In3MgLa4 in I4/mmm by DFT (r2SCAN) → CIELAB lightness L* 81, CIE a* -3, CIELAB b* (+ yellow, − blue) 0.00, C*_ab 3
In3Mg5 in Cmmm by DFT (r2SCAN) → CIELAB lightness L* 94, CIE a* -1, CIELAB b* (+ yellow, − blue) 0.00, C*_ab 1
ScCoSb in F-43m by DFT (r2SCAN) → CIELAB lightness L* 69, CIE a* 2, CIELAB b* (+ yellow, − blue) -3, C*_ab 3
Tl2LiRb3F9 in P-3m1 by DFT (r2SCAN) → CIELAB lightness L* 27, CIE a* 12, CIELAB b* (+ yellow, − blue) 17, C*_ab 21
LaMgNiGe2 in P4/nmm by DFT (r2SCAN) → CIELAB lightness L* 77, CIE a* -2, CIELAB b* (+ yellow, − blue) 4, C*_ab 5
PtRh3Y2Si4 in P-4m2 by DFT (r2SCAN) → CIELAB lightness L* 75, CIE a* 3, CIELAB b* (+ yellow, − blue) 7, C*_ab 7
BiRh4Mg5 in P4/mmm by DFT (r2SCAN) → CIELAB lightness L* 85, CIE a* 3, CIELAB b* (+ yellow, − blue) 6, C*_ab 7
Y5RhPd2 in Pbam by DFT (r2SCAN) → CIELAB lightness L* 76, CIE a* 3, CIELAB b* (+ yellow, − blue) 16, C*_ab 16
Zn2Au7Ag3 in P2/m by DFT (r2SCAN) → CIELAB lightness L* 89, CIE a* 1, CIELAB b* (+ yellow, − blue) 14, C*_ab 14
Pt2Pd3V in Cmmm by DFT (r2SCAN) → CIELAB lightness L* 86, CIE a* 0.00, CIELAB b* (+ yellow, − blue) 0.00, C*_ab 0.00
Cu4MgSb2 in P42/mnm by DFT (r2SCAN) → CIELAB lightness L* 81, CIE a* -3, CIELAB b* (+ yellow, − blue) 5, C*_ab 6
ZnLa2Ge3 in Fmmm by DFT (r2SCAN) → CIELAB lightness L* 74, CIE a* 2, CIELAB b* (+ yellow, − blue) 5, C*_ab 5